DFT results

Q: What does harmonic transition-state theory on RPBE//rev-vdW-DF2 give for cyclo[CH(O)CH₂CH₂CHCHCH₂CH₂CH]* → cod* + O* on Ru(0001) (cod: 1,5-cyclooctadiene)?
A: The log10 of the rate constant of the forward reaction in s⁻¹ at 200 °C is 5.0, the log10 of the rate constant of the forward reaction in s⁻¹ at 300 °C is 6.5, the log10 of the rate constant of the forward reaction in s⁻¹ at 400 °C is 7.5 and the base-10 logarithm of the per-site reverse rate constant in s⁻¹ at 300 °C and unit coverages is -2.1.